Computed values

| formula | space group | experimental value | theory | remark | result |
|---|---|---|---|---|---|
| Y$_2$Cu$_2$O$_2$TeSe | #99 | - | r2SCAN | - | optical dielectric constant 7.51; ionic contribution to the dielectric constant 11.3; refractive index n 2.74; optical anisotropy Δn 0.213; optical reflectivity at photon energies below E$_g$ 0.216; electronic polarizability 22.8 Å³ per formula unit |
| K$_4$Be$_3$O$_5$ | #15 | - | HSE06 | - | optical dielectric constant 2.48; refractive index n 1.57; optical anisotropy Δn 0.016; optical reflectivity at photon energies below E$_g$ 0.050; electronic polarizability 13.8 Å³ per formula unit |
| MnGeTeO6 | P312 | - | HSE06 | - | optical dielectric constant 3.63; refractive index n 1.91; optical anisotropy Δn 0.149; optical reflectivity at photon energies below E$_g$ 0.097; electronic polarizability 11.4 Å³ per formula unit |
| double perovskite NaLaMgWO$_6$ | #12 | - | r2SCAN | has imaginary modes | optical dielectric constant 4.10; refractive index n 2.02; optical anisotropy Δn 0.096; optical reflectivity at photon energies below E$_g$ 0.115; electronic polarizability 14.6 Å³ per formula unit; maximum polar LO phonon wavenumber 907 cm^-1 |
| Ta3Sb(PO4)6 | R3 | - | HSE06 | - | optical dielectric constant 3.05; refractive index n 1.75; optical anisotropy Δn 0.029; optical reflectivity at photon energies below E$_g$ 0.074; electronic polarizability 47.7 Å³ per formula unit |
| SrSe$_2$F$_{10}$ | #15 | - | r²SCAN and r²SCAN+rVV10 | - | optical dielectric constant 2.51; ionic contribution to the dielectric constant 5.59; refractive index n 1.58; optical anisotropy Δn 0.107; optical reflectivity at photon energies below E$_g$ 0.051; electronic polarizability 13.5 Å³ per formula unit |
| KZn₄Sb₃O₁₂ | R3 | - | HSE06 | - | optical dielectric constant 3.50; refractive index n 1.87; optical anisotropy Δn 0.019; optical reflectivity at photon energies below E$_g$ 0.092; electronic polarizability 27.2 Å³ per formula unit |
| Mg$_3$Nb$_2$O$_8$ | #64 | - | r2SCAN | - | optical dielectric constant 3.41; ionic contribution to the dielectric constant 5.05; refractive index n 1.85; optical anisotropy Δn 0.017; optical reflectivity at photon energies below E$_g$ 0.088; electronic polarizability 16.5 Å³ per formula unit |
| gaudefroyite (Ca$_4$Mn$_3$O$_3$(BO$_3$)$_3$(CO$_3$)) | - | refractive index 1.81 (gaudefroyite, at 589 nm, in the basal plane) | HSE06 | - | optical dielectric constant 3.40; refractive index n 1.84; optical anisotropy Δn 0.091; optical reflectivity at photon energies below E$_g$ 0.088; electronic polarizability 30.5 Å³ per formula unit |
| LaCu$_3$Te$_3$ | #148 | - | r²SCAN and r²SCAN+rVV10 | - | optical dielectric constant 11.7; ionic contribution to the dielectric constant 5.51; refractive index n 3.43; optical anisotropy Δn 0.156; optical reflectivity at photon energies below E$_g$ 0.300; electronic polarizability 32.6 Å³ per formula unit |
| BiSb$_7$Te$_{12}$ | #12 | - | r²SCAN and r²SCAN+rVV10 | - | optical dielectric constant 35.6; ionic contribution to the dielectric constant 103; refractive index n 5.97; optical anisotropy Δn 1.500; optical reflectivity at photon energies below E$_g$ 0.508; electronic polarizability 146 Å³ per formula unit |
| NiSn$_2$F$_6$ | #15 | - | r²SCAN+U and HSE06 | - | optical dielectric constant 2.96; ionic contribution to the dielectric constant 8.61; refractive index n 1.72; optical anisotropy Δn 0.051; optical reflectivity at photon energies below E$_g$ 0.070; electronic polarizability 13.6 Å³ per formula unit |